First-principles data

crystal; symmetry; system; method; length of lattice vector a [angstrom]; c-axis lattice parameter [angstrom]; average distance from the dopant site to its 8 nearest neighbors [angstrom]; change in average atomic volume [%]
LaPt2Zn2; I4/mmm; Au substituting for Zn, 1 in 10; r²SCAN; 4.041; 11.98; 2.794; 0.759